Within HSE, the (Nb_Sn + Zn_Sn) complex in cassiterite (SnO2) (charge 0, spin 1/2, about Cs symmetry, nucleus: Sn with 6 O at 2.01 to 2.08 Å, 4.7 Å from the atom with the most spin) (remark: the isotropic part lacks core polarization) is found to have an A(¹¹⁹Sn) principal value (smallest in magnitude) of 14.3 MHz, an intermediate-magnitude principal component of the tin-119 hyperfine interaction of 14.4 MHz and a largest-magnitude principal value of the ¹¹⁹Sn hyperfine tensor of 15.3 MHz.